First-principles data

formula, functional, "Ti–I bond distance (reacting bond, first reactant) [angstrom]", "Ti-I Mayer BO (reacting bond, reactant 1)", Hirshfeld charge q_Ti in reactant 1 [e], separation between the B and H atoms of the second reactant's reacting bond [angstrom], Mayer bond order of the reacting B-H bond in the second reactant, Hirshfeld (stockholder) charge of boron in the second reactant [e]
ligand-exchange pathway from TiI4 + BH3 to TiHI3 + BH2I in the gas phase, ωB97X-D3(BJ), 2.49, 1.33, 0.17, 1.20, 0.98, 0.18